Computed values

BaAg2O4 (space group #88)
functional: hybrid DFT (HSE06)
theoretical VBM–CBM gap: 2.47 eV

Y2Ru4Ge3P (space group #99)
functional: DFT (r2SCAN)
theoretical VBM–CBM gap: 0.00 eV

Sr2W3O10 (space group C2/m)
functional: hybrid DFT (HSE06)
theoretical VBM–CBM gap: 0.75 eV

K4N2Br3 (space group C2/c)
functional: hybrid DFT (HSE06)
theoretical VBM–CBM gap: 2.00 eV

Sm2ZrS5 (space group Pnma)
functional: hybrid DFT (HSE06)
remark: 4f levels left out
theoretical VBM–CBM gap: 1.88 eV

C12H7F4I2NO (space group #2)
functional: hybrid DFT (HSE06)
theoretical VBM–CBM gap: 4.03 eV

Ag3ScCl6 (space group #148)
functional: hybrid DFT (HSE06)
theoretical VBM–CBM gap: 4.30 eV

LaCu3Te3 (space group R-3)
functional: hybrid DFT (HSE06)
theoretical VBM–CBM gap: 1.17 eV